First-principles data

PBEsol ΔSCF on r²SCAN geometries gives a vacancy–vacancy defect pair (V_O–V_O) in rhombohedral LaAlO₃ (charge +2, atom: Al with 4 O at 1.83 to 1.91 Å, 1.9 Å from the defect) (remark: such values missed their lab check, which had only other elements) a change in aluminum 2p binding energy from its perfect-crystal value of -0.45 eV.

PBEsol ΔSCF on HSE06 geometries predicts that an Al atom (bonded to 3 O at 1.75 to 1.78 Å and 1 N at 1.84 Å; bonded to the added N; 1.7 Å into the amorphous Al2O3 from the interface) at an O vacancy with 2 N in place of 2 O beside it (charge +2; 0.6 Å into the amorphous Al2O3 from the interface) in a stack of a-Al₂O₃/a-InGaZnO₄ stack (remark: atoms' shifts narrowly missed their lab check; one small model of the interface; includes a wider rearrangement of the stack; an unsure alignment; atoms move off their sites; the frozen core made Al's shifts 12% off in test molecules) has an Al 2p core-level shift relative to the same atom in the defect-free structure of -0.12 eV, an initial-state term of ΔEB(Al 2p) relative to the same atom in the defect-free model of 0.06 eV and an Al 2p ΔBE, final-state part (with defect minus without, same atom) of -0.18 eV.

HSE06 ΔSCF gives an Al atom (bonded to 5 O at 1.76 to 2.22 Å; 2.4 Å from the defect's centre; 4.2 Å into the amorphous Al2O3 from the interface) at an O vacancy (charge +2; 3.0 Å into the amorphous Al2O3 from the interface) in a stack of a-ZrO₂/a-Al₂O₃ stack (remark: atoms' shifts narrowly missed their lab check; one small model of the interface; includes a wider rearrangement of the stack; the frozen core made Al's shifts 12% off in test molecules) an Al 2p core-level shift relative to the same atom in the defect-free structure of 0.89 eV.

r²SCAN ΔSCF predicts that an Al atom (bonded to 8 Ti at 2.65 to 2.81 Å and 1 Y at 3.41 Å; bonded to the added Y; 0.3 Å into the electrode from the electrode's outer plane) at Y on Hf's site (2.9 Å into the monoclinic HfO2(001) from the electrode's outer plane) in a stack of monoclinic HfO2(001) between Ti3AlC(001) electrodes (remark: atoms' shifts narrowly missed their lab check; one small model of the interface; the stack's own moments are left out; the frozen core made Al's shifts 12% off in test molecules) has an Al 2p core-level shift relative to the same atom in the defect-free structure of -0.08 eV.

HSE06 ΔSCF gives an Al atom (bonded to 5 O at 1.84 to 1.93 Å; 4.0 Å from the defect's centre; 5.0 Å into the amorphous Al2O3 from the other interface) at interstitial H (charge +1; 4.9 Å into the amorphous Al2O3 from the interface) in a stack of a-HfO₂/a-Al₂O₃ stack (remark: atoms' shifts narrowly missed their lab check; one small model of the interface; the frozen core made Al's shifts 12% off in test molecules) an Al 2p binding energy shift relative to the average inside the defect-free amorphous Al₂O₃ of 0.57 eV.

r²SCAN ΔSCF predicts that an Al atom (bonded to 5 O at 1.81 to 1.94 Å; 2.3 Å from the defect's centre; 3.4 Å into the amorphous Al2O3 from the electrode's outer plane) at an O vacancy (3.8 Å into the amorphous Al2O3 from the electrode's outer plane) in a stack of amorphous Al2O3 between W(110) electrodes with 6.2 more O per nm² (remark: atoms' shifts narrowly missed their lab check; one small model of the interface; the stack has a lower, rebuilt form; includes a wider rearrangement of the stack; a lower structure may be missing; a final state screened by an electron from the metal, up to 1 eV under the poorly screened one; the frozen core made Al's shifts 12% off in test molecules) has an Al 2p core-level shift relative to the same atom in the defect-free structure of 0.46 eV.

r²SCAN ΔSCF on HSE06 geometries predicts that an Al atom (bonded to 5 O at 1.75 to 1.91 Å; 2.3 Å from the defect's centre; 5.3 Å into the amorphous Al2O3 from the interface) at interstitial H (charge +1; 3.6 Å into the amorphous Al2O3 from the interface) in a stack of a-Al₂O₃/a-In₃GaZn₂O₈ stack (remark: atoms' shifts narrowly missed their lab check; one small model of the interface; includes a wider rearrangement of the stack; the frozen core made Al's shifts 12% off in test molecules) has an Al 2p core-level shift relative to the same atom in the defect-free structure of 0.88 eV.

PBEsol ΔSCF on HSE06 geometries gives an Al atom (bonded to 1 H at 1.64 Å and 3 O at 1.72 to 1.78 Å; bonded to the added H; 1.8 Å into the amorphous Al2O3 from the interface) at an O vacancy with added 2 H (charge +2; 0.1 Å into the amorphous Al2O3 from the interface) in a stack of a-Al₂O₃/a-InGa₃Zn₂O₈ stack (remark: atoms' shifts narrowly missed their lab check; one small model of the interface; includes a wider rearrangement of the stack; the frozen core made Al's shifts 12% off in test molecules) an Al 2p binding energy shift relative to the average inside the defect-free amorphous Al₂O₃ of 0.48 eV, an aluminum 2p chemical shift excluding final-state screening, referred to the average photoemission line inside the amorphous Al₂O₃ film without the defect of 0.73 eV and a final-state term in ΔEB(Al 2p), taking the interior mean of the defect-free amorphous Al₂O₃ as zero of -0.25 eV.

PBEsol ΔSCF on r²SCAN geometries gives an yttrium–oxygen defect pair (Y_Al–O_N) in wurtzite AlN (charge -1, atom: Al with 1 O at 1.76 Å and 3 N at 1.86 to 1.91 Å, 1.8 Å from the defect) (remark: such values missed their lab check, which had only other elements) a change in aluminum 2p binding energy from its perfect-crystal value of -0.28 eV.

HSE06 ΔSCF predicts that an Al atom (bonded to 5 O at 1.82 to 2.05 Å; 2.2 Å from the defect's centre; 2.1 Å into the amorphous Al2O3 from the interface at the Ga face (0001) of GaN) at an O vacancy (charge 0; 1.1 Å into the amorphous Al2O3 from the interface at the Ga face (0001) of GaN) in a stack of (0001) GaN capped with Al₂O₃ (remark: atoms' shifts narrowly missed their lab check; one small model of the interface; the glass has partly ordered; the frozen core made Al's shifts 12% off in test molecules) has an Al 2p binding energy shift relative to the average inside the defect-free amorphous Al₂O₃ of 0.10 eV.